With PET-OMAD-S (machine-learned potential), we obtain for Au2Cu13 (P-1) (remark: without LO-TO splitting) a highest phonon wavenumber at q = 0 (without LO–TO splitting) of 233 cm⁻¹.

Calculations on In3GaSb4 (I-42m) with r2SCAN+rVV10 yield a calculated HOMO-LUMO energy gap ΔEHL of 0.162 eV.

With LDA, we obtain for a neutral Nb-on-Ta antisite in TaNbCN (P63mc) (32-atom cell) an electronic DOS in a window of about ±0.4 eV centered on the Fermi energy of 0.318 states/eV per atom.

Calculations on the (100) surface of ThOsSi3 (I4mm) (8.4 Å film) with PBEsol yield a surface energy per unit area of 1.72 J m⁻².

With PBEsol, we obtain for Au4PtY5 (P4/mmm) a lowest ω_opt(Γ) (< 0 if imaginary) of 32.77 cm⁻¹.

With PBEsol, we obtain for the (110) surface of RhAsS (P213) (8.1 Å film) (remark: doubtful: the gap is so narrow that the bands may be crossed or inverted) a calculated lowest direct bandgap of 0.154 eV.

With r2SCAN, we obtain for a neutral aluminum vacancy in Al2O9SnSr3 (P-3m1) (45-atom supercell) an electronic DOS in a window of about ±0.4 eV centered on the Fermi energy of 0.681 states/eV per atom.

Calculations on the AuLaZn2 (001) surface (Cmcm) (6.8 Å thick film) with r2SCAN+D3(BJ)-ATM yield a work function Φ of 3.94 eV.

With HSE06, we obtain for a neutral gallium vacancy in GaPt2Ti3 (P4/mmm) (vs. pure elements, 24 atoms/cell) (remark: doubtful: it includes the strain energy of another functional's geometry) a defect formation energy of 2.98 eV.

Calculations on the Ag2BaInMg (100) surface (I-4m2) (6.8 Å thick film) with HISS yield a calculated band gap of 0.00 eV.

Calculations on the ordered In0.2Ga0.8As0.2Sb0.8 (11-20) surface (R3m) (8.6 Å thick film) with r2SCAN yield a surface energy per unit area of 0.47 J m⁻².

With optB86b-vdW, we obtain for the CoPdPtV (100) surface (I-4m2) (9.3 Å thick film) a calculated band gap of 0.00 eV.

Calculations on the AlCa4Ga2 (10-11) surface (R-3m) (8.7 Å thick film) with r2SCAN yield an average distance from each atom to its closest neighbor of 3.034 angstrom, a geometric slab thickness excluding atomic radii of 7.802 angstrom and a shortest interatomic contact of 2.958 angstrom.

With r2SCAN, we obtain for KSn2S4 (Cm) a mean atomic volume of 29.7 Å³/atom.

With HSE06, we obtain for Bi2La4Sb2Sc3Zr (C2) a formation energy per atom of -0.91 eV atom⁻¹.

Measurements on undoped Ge2Na2Se6Zn (tetragonal) find a band gap of 2.36 eV. Calculations on an arsenic substitutional on selenium (2-fold site) in Ge2Na2Se6Zn (Fmmm) (1 in every 24 substituted) with N12 (remark: doubtful) yield a calculated maximum gap around the Fermi energy of 1.081 eV.